Computed values

With r2SCAN, we obtain for Sc2CoSb (space group P21/m) an average Bader volume of Sc of 12.1 Å³, an average Bader volume of Co of 22.5 Å³ and an average Bader volume of Sb of 32.7 Å³.